Crystal & Space group & Case & Functional & Result \\
\hline
C3H6S & P21/c & at 3 GPa & HSE06+D3(BJ) & calculated band gap 2.7 eV \\
WB (tungsten monoboride) & I4$_{1}$/amd & lattice fixed to that of MnB & r2SCAN meta-GGA & bulk modulus B 788 GPa \\
Al8 Cu3 Ni1 & C222 & external pressure of 12 GPa & r2SCAN meta-GGA & unit-cell edge length a 4.638 Å; lattice parameter b 8.179 Å; unit-cell parameter c 8.230 Å; density 4.949 g/cm^3; average nearest-neighbour interatomic distance 2.407 Å; mean bond length between the Ni site and its 10 nearest neighbours 2.423 Å \\
C4 Hf1 Nb2 W1 & R3m & - & r2SCAN meta-GGA & cell volume per atom 11 Å³/atom \\
Ag2 Ge1 Ni1 Se4 & I-4 & ferromagnetic & DFT (PBEsol) & DOS within ~0.4 eV of E$_{F}$ 0.618 states/eV per atom; spin polarization near E$_{F}$ -8.88 %; maximum local spin moment 0.353 μ_B \\
In3 Mg2 Mn1 S8 & R-3m & - & MGGAC & 589 nm reflectivity 13.75 %; real part of the complex refractive index at 589 nm 2.129; Im(ñ) at 589 nm 0.288; real part of the complex refractive index at 193 nm 2.623; Im(ñ) at 193 nm 1.442 \\
ZrLiGe & I4/mmm & - & OFR2 & DOS within ~0.2 eV of E$_{F}$ 0.380 states/eV per atom \\
N1 P1 Ru1 & Cm & - & PET-OMat-S (machine-learned potential) & bulk modulus B 229 GPa \\